DFT results

crystal; system; theory; remark; Al 2p3/2 XPS peak position on a binding-energy scale zeroed at the adsorbate-free surface's vacuum level and calibrated with one measured line [eV]
bare alpha-Al2O3 (0001); "surface Al atom (bonded to 3 O, and to Cl of the adsorbate; 0.3 Å above the adsorbate-free surface's top heavy atom) beside reacted SiCl4 (split into Cl3Si (on Al and O) and Cl (on Al)), coverage = 0.73/nm2"; HSE06 ΔSCF on r2SCAN+rVV10 geometries; "its lab check passed, but had no case like this; its calibration, in a metal, may not carry over; other products may be lower"; 78.87